Calculated properties

Task: estimate the DFT-LDA result for monoclinic ScGeSbTe4 in P2 (remark: doubtful: it includes the strain energy of another functional's geometry).
Answer: energy relative to the F222 ordering 8.212 meV per atom